First-principles data

Task: estimate the r2SCAN molecular dynamics result for one impact of a neutral 8 eV He atom on clean (100) surface of tungsten (incident along the normal, on a line that passes 1.41 Å from W at the top and 1.74 Å from W at the top, slab at 0 K) (remark: not checked against measurements; one trajectory, not a mean).
Answer: polar exit angle θ_f of scattered He, measured from the normal 29 deg and angle between the incident and final velocities of the scattered He 151 deg